Calculations on N on O's site next to a vacancy of O in HfZrO4 [Pc] (polar orthorhombic phase, Hf and Zr in alternate (001) planes, charge 0, spin 1/2, on the O site with 1 Hf and 2 Zr at a mean 2.11 Å and the O site with 2 Hf and 2 Zr at a mean 2.19 Å, about C1 symmetry, nucleus: Hf with 6 O at 2.06 to 2.27 Å and 1 N at 2.15 Å, 6.39 Å from the atom with the most spin) with PBEsol on HSE06 geometries (remark: the isotropic part lacks core polarization) yield an isotropic ¹⁷⁷Hf hyperfine coupling a of 27.5 MHz and an axial ¹⁷⁷Hf hyperfine coupling b (A∥ = a + 2b) of 0.93 MHz.

Calculations on a Se substitutional on O in m-ZrO₂ (3-coordinate O site, mean O–Zr bond length 2.09 Å, spin-only moments 1 μB (charge +1) and 0 μB (charge 0)) with HISS (remark: it has rearranged away from the named sites; one charge is never the lowest (negative U); the host also self-traps holes; such values missed their lab check) yield a vertical emission energy if radiative (hole capture at charge 0) of 1.42 eV and a vertical photoionization energy (hole release from charge +1) of 3.85 eV.

With hybrid DFT (HSE06), we obtain for Cr on Sn's site in rutile SnO2 [P42/mnm] (charge +1, spin 1/2, about D2h symmetry, nucleus: Sn with 6 O at 2.04 to 2.12 Å, 3.17 Å from the atom with the most spin, mean of 2 alike) (remark: the ground state is unsure; the isotropic part lacks core polarization) an isotropic ¹¹⁹Sn hyperfine coupling a of -371 MHz and an axial ¹¹⁹Sn hyperfine coupling b (A∥ = a + 2b) of -11.1 MHz.

Calculations on in-plane Al diffusion at the Ir(111)/TiN(111) coincidence interface (N-terminated TiN) (16:13 supercell match, relative rotation 13.9°, with the strain (0.8% and 0.8%) applied to TiN) with DFT-PBEsol (remark: the same calculation in r2SCAN missed its lab check; an idealized interface) yield a segregation energy from its most stable site in bulk Ir (negative if bound) of -1.08 eV.

With PBEsol on HSE06 geometries, we obtain for Al on Si's site next to Be on Si's site in 4H-SiC [P63mc] (4H polytype, charge -1, spin 1, on the hexagonal site of Si and the hexagonal site of Si, about C1 symmetry, nucleus: Si with 4 C at 1.84 to 1.90 Å, 1.87 Å from the atom with the most spin) (remark: the ground state is unsure) a net spin on the atom (in its Voronoi cell) of 0.010 electrons.

With binary-encounter-Bethe (BEB) theory on Hartree-Fock orbitals with an ωB97M-V threshold, we obtain for gaseous SnMe(OMe)2 (name: dimethoxo(methyl)tin) (remark: this method missed its lab check) a peak total electron-impact ionization cross section of 15.1 Å².

With HSE06 at r²SCAN's lattice, we obtain for a complex of a Hf substitutional on Ga and a Be substitutional on Ga in β-Ga₂O₃ (charge 0, at a 6-fold site of Ga and a 4-fold site of Ga, C1 symmetry, atom: the defect's Be, with 4 O as neighbours) a single-atom (Einstein) wavenumber (stiffest axis, with all other atoms held) of 700 cm-1.

With r²SCAN with semicore states, we obtain for an O atom (bonded to 1 In and 3 Zn at 1.96 to 2.23 Å) in amorphous indium-zinc oxide (1:3 In:Zn) (quenched, defect-free, sample ID 7) (remark: such values missed their lab check; a learned potential made the glass) a quadrupole coupling C_Q of ¹⁷O of -2.20 MHz.

With HSE06 ΔSCF on r²SCAN geometries, we obtain for a complex of a Mg substitutional on Al and a B substitutional on Al in aluminum nitride AlN (charge -1, atom: Mg with 4 N at 2.01 to 2.07 Å, part of the defect) (remark: such values missed their lab check, which had only other elements; the frozen core may make Mg's shifts 10 to 20% too large) a core-level Mg 2p binding-energy shift (relative to Mg on Al's site at charge -1) of 0.12 eV.

With HSE06 ΔSCF on HSE06+D3(BJ) geometries, we obtain for an O atom (bonded to 2 Hf at 1.97 to 1.98 Å with an angle of 106°; 3.4 Å from the defect's centre; 1.9 Å into the amorphous HfO2 from the interface) at an O vacancy with added F (charge +1; 0.5 Å into the amorphous HfO2 from the interface) in a stack of amorphous HfO₂/monolayer WSe₂ stack (remark: atoms' shifts narrowly missed their lab check; one small model of the interface; includes a wider rearrangement of the stack; atoms move off their sites) a core-level O 1s binding-energy shift (relative to the same atom without the defect) of -0.86 eV.

Calculations on Na on C's site in C [Fd-3m] (charge -1, spin 1, about C2v symmetry) with DD-PBE0 on HSE06 geometries yield a net spin on all the C atoms of 1.90 electrons and a net spin on all the Na atoms of 0.10 electrons.

Calculations on the reaction Cu(acnac)2* → Cu vacancy + Cu(acnac)2(g) (acnac = 4-iminopent-2-en-2-olate) at a top Cu atom (originally bonded to 4 Cl) on CuCl₂(001) (1.67 nm² supercell) with r²SCAN+rVV10 (remark: not checked against measurements; a lower magnetic state may exist; a state is an ion pair, not a neutral adsorbed molecule; a state may be metastable; an electron also moves, which the equation doesn't show; its electronic state is in doubt) yield a desorption energy of the etch product of 2.03 eV.

With hybrid DFT (HSE06), we obtain for a silicon dangling bond backed by two Si and one Ge near the interface of HfO₂/SiO₂ on Si₀.₅Ge₀.₅(001) biaxially strained to Si (0.6 Å into the Si0.5Ge0.5 from interface 4, the lower (001) face of Si0.5Ge0.5 against SiO2, total charge +1, reaction: Si-H + H in a bond of the channel → bare Si + H2) (remark: one path at one site in one model; this method missed its lab check) a forward barrier of 0.73 eV, a reverse barrier of 0.34 eV and a reaction energy (final less initial state) of 0.39 eV.

With DD-r²SCAN, we obtain for Ga on As's site next to a vacancy of As in zinc-blende GaAs [F-43m] (in its lowest form at each charge) a transition level above valence band (+1/0) of 0.38 eV, a pressure coefficient of the transition level's height above the valence band (+1/0) of -183 meV/GPa and a pressure coefficient of the transition level's depth below the conduction band (+1/0) of 297 meV/GPa.

Calculations on a Cr substitutional on Bi in paraguanajuatite (Bi₂Se₃) with DD-RSH-CAM (remark: this method missed its lab check on levels) yield a zero phonon line (hole capture at charge -1) of 0.49 eV, a relaxation energy (hole capture at charge -1) of 0.51 eV, a mean phonon energy (hole capture at charge -1) of 15 meV, a lower bound on the Huang Rhys factor (hole capture at charge -1) of 35.3 and a classical barrier to nonradiative capture (hole capture at charge -1) of 0.00 eV.

Calculations on interstitial Mn in As₂Se₃ [C2/m] (chemical potentials referenced to the elemental phases) with hybrid DFT (HSE06) (remark: a lower state may be missing; a hybrid suits this metal reservoir poorly; not checked against measurements) yield a formation energy with Fermi level in mid gap of -1.38 eV, a most stable charge with Fermi level in mid gap of 2 e, a formation energy with Fermi level at valence band top (charge +2) of -2.40 eV and a formation energy with Fermi level at valence band top (charge -1) of 0.21 eV.

Calculations on Cl-covered Si(111) at 3.9 Cl atoms/nm², starting from the clean (2×2) reconstruction with adatoms and rest atoms (1.53 nm² supercell) with HSE06//r²SCAN+rVV10 (remark: r2SCAN+rVV10 missed its lab check on level shifts) yield a shift of the vacuum level from the unmodified surface (against the potential deep in the slab) of 0.59 eV.

With DFT (r2SCAN), we obtain for InGaZnO4 (R3m) with Re on 11.1% of the In sites (1.4×10²¹ cm⁻³) (crystal with Ga and Zn in separate layers, periodic array of neutral dopants, at the undoped r2SCAN lattice, no spin-orbit coupling) (remark: not checked against measurements) a computed mean energy of the majority-spin Re d level in the gap (above the valence band edge) of 0.91 eV, a computed bottom of the majority-spin Re d level in the gap (above the valence band edge) of 0.75 eV, a computed top of the majority-spin Re d level in the gap (above the valence band edge) of 0.99 eV, a filling of the majority-spin Re d level in the gap of 100 % and a share on Re of the majority-spin Re d level in the gap of 66 %.

With r²SCAN+rVV10, we obtain for a short-circuited metal-insulator-metal stack (metal: Pt(111), insulator: wurtzite AlN(0001)) (8 cation planes thick, fcc Pt strained to fit the film, abrupt single-domain model, with 1/3 N added for each outermost cation at its top interface, polarized toward the top interface, planes counted from the interface that the polarization points away from) (remark: not checked against measurements; an electrode reconstructed) an out-of-plane polar cation-anion offset in cation plane 7 of 0.58 Å and an out-of-plane polar cation-anion offset in cation plane 8 of 0.59 Å.

With r²SCAN+rVV10, we obtain for the band of the umbrella of CH3 bonded to C (2 modes per cell) at the reacting site after the step O-H* + GaEt3 → O-GaEt2* + C2H6 on hydroxylated monoclinic HfO2(-111), with 2.3 terminal OH and 2.3 bridging OH per nm² (1.3 nm² cell) (remark: not checked against measurements; the product may have lower forms) an infrared intensity (per cell, field normal to the surface) of 0.6 km/mol.

With PBEsol ΔSCF on r²SCAN+rVV10 geometries, we obtain for a C atom (in C13H17HfO; bonded to 3 H and O) of reacted Hf(MeCp)2Me(OMe) (split into C13H17HfO (on O) and CH3 (on Ru)) on (2×2)-O_hcp/Ru(0001) at θ_O = 0.25 (adsorbed at an areal density of 0.57/nm²) (remark: its lab check passed, but had no case like this; other products may be lower) a core-level C 1s binding energy (from the Fermi level, calibrated to one measured line) of 285.87 eV.

With DFT (r2SCAN), we obtain for polar orthorhombic (Pca21) Hf0.5Zr0.5O2 with Sr on 3.12% of the cation sites and compensating vacancies on 1.56% of the O sites ((111) film at 0% biaxial strain, one quasi-random Zr16Hf15SrO63 cell, uniform polarization reversal with oxygen crossing the cation planes, through Pbcm) (remark: the same calculation in r2SCAN+rVV10 missed its lab check; real films switch at far lower fields) an intrinsic coercive field from the path's steepest slope (forward) of 18.3 MV/cm and an intrinsic coercive field from the path's steepest slope (backward) of 17.2 MV/cm.

With TASK, we obtain for V_C near the interface of SiO₂ on the polar faces of 4H-SiC, model 3 (0.7 Å inside 4H-SiC from interface 2, where its C face (000-1) meets SiO₂, site bonded to 4 Si) (remark: one site in one model; shallow levels aren't counted; the defect moves or rebonds away from this site; includes a wider rearrangement of the stack) a stable charge with the Fermi level at the VBM of 4H-SiC of 2 e and a stable charge with the Fermi level at the CBM of 4H-SiC of 0.00 e.

With DD-r²SCAN, we obtain for a complex of a substitutional Bi dopant and a substitutional As dopant in Ge (energetically preferred configuration in each charge state) (remark: the pair may not be bound) a transition level above valence band (+2/0) of 0.23 eV, a pressure coefficient of the transition level's height above the valence band (+2/0) of -13 meV/GPa and a pressure coefficient of the transition level's depth below the conduction band (+2/0) of 61 meV/GPa.

Calculations on an Ir substitutional on In in c-In₂O₃ (6-coordinate In site, mean In–O bond length 2.18 Å, spin-only moments 2 μB (charge +2) and 1 μB (charge +1)) with DFT (r2SCAN) (remark: such barriers missed their lab check, and real ones can be far lower) yield a Marcus capture barrier (electron capture at charge +2) of 0.05 eV.

Calculations on the band of the C-H stretch of CH3 bonded to N (the lower in wavenumber of 2 such; one mode per cell) at the reacting site after the step SiMe3(NMe2) → SiMe3* + NMe2* on clean Mo(110) (1.1 nm² surface cell) with rev-vdW-DF2 (remark: such values missed their lab check in r2SCAN+rVV10; the product may have lower forms) yield a harmonic wavenumber of 2783 cm-1.

Calculations on interstitial H near the interface of orthorhombic HfO2(100) on amorphous SiO2 (6.1 Å into the orthorhombic HfO2 from interface 2, bonded to 1 O at charge +1, bonded to 2 Hf at charge -1) with hybrid DFT (HSE06) (remark: one site in one model; a metastable level; the H stays a proton, with its electrons on the stack's own atoms; this method missed its lab check) yield a transition level above valence band of orthorhombic HfO2 (0/-1) of 2.40 eV, a transition level below conduction band of orthorhombic HfO2 (0/-1) of 3.63 eV, a transition level above valence band of amorphous SiO2 (0/-1) of 2.79 eV and a transition level below conduction band of amorphous SiO2 (0/-1) of 4.68 eV.

Calculations on a Ga atom (neighbours O at 1.81, 1.83 and 1.85 Å; H at 1.67 Å; nearest metal Ga at 2.83 Å; 1.67 Å from the defect) at an O vacancy holding two H (charge +2; as one H on metal and a hydroxyl; the missing O was bonded to 3 Ga; nearest metals Ga at 1.8 Å, Ga at 1.8 Å, Ga at 2.5 Å, Ga at 3.3 Å and Ga at 3.4 Å) in amorphous gallium-zinc oxide (5:1 Ga:Zn) with LAK ΔSCF on r²SCAN geometries (remark: not checked against measurements; a learned potential made the glass; without the cell's charged background, about 0.2 eV higher per unit of positive charge) yield a core-level Ga 2p binding-energy shift (relative to its element's mean in the defect-free film) of 0.75 eV.

With ωB97M-V/C-PCM//B3LYP-D4, we obtain for the cleavage of the Al–N bond by HCl in water for the AlCl₂(H₂O)-NHAl(OH)₂(H₂O) cluster model of AlN (3 additional explicit water molecules, 1 M preassociated etchant, incoming ligand binds to the metal first) (remark: this method missed its lab check; the change with temperature is unreliable; a structure keeps a stray imaginary mode; the metal has fewer neighbors than in many solids, so may react far more easily than its film; the metal may hold too few waters; ωB97M-V's barriers on metals are below measured ones; forms with a further bridge, which can be much lower, were left out) a log10 of the Eyring rate per bond in s⁻¹ (80 °C, 1 mol/L of preassociated etchant) of 1.8.

Calculations on an O atom (bonded to 3 In and 1 Zn; 2.78 Å from the defect) at an O vacancy (charge +2; the missing O was bonded to 2 In, 1 Ga and 1 Zn; nearest metals In at 2.1 Å, Ga at 2.4 Å, In at 2.7 Å, Zn at 2.7 Å and In at 3.5 Å) in amorphous mixed oxide of indium, gallium and zinc in the atomic proportions 2:1:1 with HSE06 on r²SCAN geometries (remark: such values missed their lab check; a learned potential made the glass; the sign means little, as η is near 1) yield a quadrupole coupling C_Q of ¹⁷O of 2.09 MHz.

Calculations on an ordered monolayer of the carboxylic acid C12H22O2 (R-COOH → RCOO* + ½ H2, R = undec-10-enyl) on clean Ir(111) (4.49 molecules/nm², 2 per cell) with BEEF-vdW on rev-vdW-DF2 geometries (remark: this kind of calculation missed its lab check; such changes were mostly too negative) yield a change in work function on coating of -1.66 eV.

With RPBE on rescaled r²SCAN geometries, we obtain for a self-supporting film (orientation (100), thickness 0.92 nm) of molybdenum silicide Mo₃Si [Pm-3n] (thickness: 7 atomic layers, termination: Mo/Si on each face, T = 300 K, J ∥ more conductive in-plane <100> axis) (remark: not checked against measurements) a ballistic conductance per width of 8.45 G₀/nm, a ballistic conductance per cross-sectional area of 0.709 ×10¹⁵ S/m², a ratio to the bulk's ballistic conductance per area of 0.882 and a ratio to the bulk's conductivity (at the same constant relaxation time) of 0.579.